DFT results

- HfNb4Mo (space group Amm2): PBEsol mean density of states in a window of roughly ±0.4 eV centred on EF 1.190 states/eV per atom, Hill shear modulus 40.94 GPa, Young's modulus (Voigt–Reuss–Hill average) 113.9 GPa, highest Γ-point phonon frequency of the simulation cell 219.1 cm^-1, excess enthalpy over a mechanical mixture of Cmmm Hf5Mo and Cmmm Nb5Mo 34.72 meV atom⁻¹, Poisson's ratio νH in the Hill approximation 0.391